Simulation summary

[DFT (r2SCAN)] K2 O5 Ti2 (C2/m, #12): formation energy = -2.91 eV atom⁻¹
[DFT (r2SCAN)] Hf2 N2 S1 (Immm, #71): formation energy = -1.95 eV atom⁻¹
[DFT (r2SCAN)] La4 O4 Se4 Ti1 (C2/m, #12): formation energy = -2.98 eV atom⁻¹
[r2SCAN+rVV10] Ba2SnTe2S2 (P21/m): formation energy = -1.53 eV atom⁻¹
[DFT (r2SCAN)] glaserite-type K3HoV2O8: formation energy = -2.81 eV atom⁻¹
[DFT (r2SCAN)] Al2 Ba1 O4 (Ama2, #40): formation energy = -3.33 eV atom⁻¹ [measured: Al2 Ba1 O4 (hexagonal, P63): formation enthalpy = -2324.2 kJ/mol (298 K)]
[DFT (r2SCAN)] Ruddlesden-Popper NaYTiO4 (Pbcm, #57): formation energy = -3.26 eV atom⁻¹
[DFT (r2SCAN)] melilite-type Nd2Be2SiO7: formation energy = -3.38 eV atom⁻¹